HSEsol gives Nb₃Na₃Se₂S₄ (space group P-62m) a net magnetization of 0.00 μB per atom.